Computed values

At the DFT-PBEsol level, a neutral Sn interstitial in AgSnBi (F-43m, No. 216) (24-atom supercell, referenced to the pure elements) shows a formation energy of 1.1 eV.

At the DFT-HSE06 level, a neutral H interstitial in BaAg10Zn2 (P-1) (26-atom cell, from the pure elements) (remark: doubtful: it includes the strain energy of another functional's geometry) shows a formation energy of 0.3 eV.

According to TASK, a (110) slab of BeTlCl3 (C2/m, No. 12) (13.5-Å-thick slab) has a calculated smallest direct gap of 6.404 eV.

At the PET-OMat-S (machine-learned potential) level, a neutral Hf-on-Fe antisite defect (site 2 of 3) in ScHf2Fe9 (R-3m, No. 166) (36-atom supercell, referenced to the pure elements) shows a formation energy of 0.6 eV.

According to MACE-MPA-0 (machine-learned potential), Ca3MgIn4 (P4/mmm, No. 123) has a volume of 28 Å³ per atom.

At the r²SCAN+SOC level, the (001) surface of Cs2CaF4 (I4/mmm) (7.4 Å film) (remark: doubtful) shows a calculated band gap of 6.0 eV.

According to DFT-PBEsol, Zn6Sb3AsO12 (Pc) has a transverse speed of sound in a polycrystal of 1.757 km/s and an elastic Debye temperature of 229.7 K.

According to DFT-PBEsol, LaAuAl (Imm2, No. 44) has a density of states within about 0.4 eV of the Fermi level of 0.664 states/eV per atom.